r2SCAN gives a Ge vacancy near the interface of SiO2 on Si0.75Ge0.25(001) strained to Si (0.5 Å into the Si0.75Ge0.25 from interface 1, at a site bonded to 1 Ge + 3 Si) (remark: one site in one model; shallow levels aren't counted; includes a wider rearrangement of the stack) a thermodynamically stable charge state for all Fermi levels in the Si<sub>0.75</sub>Ge<sub>0.25</sub> gap of 0.00 e.
HSE06 predicts that a Si dangling bond (backed by one Ge, one O and one Si) with As in place of the Si near the interface of HfO2/SiO2 on Si0.75Ge0.25(001) strained to Si (0.6 Å into Si<sub>0.75</sub>Ge<sub>0.25</sub> from interface 1 (top (001) face of Si<sub>0.75</sub>Ge<sub>0.25</sub>, in contact with SiO<sub>2</sub>)) (remark: one site in one model; shallow levels aren't counted) has a thermodynamically stable charge state for all Fermi levels in the Si<sub>0.75</sub>Ge<sub>0.25</sub> gap of 0.00 e.
HSE06 predicts that N on Si's site with added H near the interface of pseudomorphic Si0.75Ge0.25 on Si(001) (d<sub>int</sub> = 3.7 Å (in Si, from interface #1)) (remark: one site in one model; shallow levels aren't counted) has a thermodynamically stable charge state for all Fermi levels in the Si<sub>0.75</sub>Ge<sub>0.25</sub> gap of 0.00 e.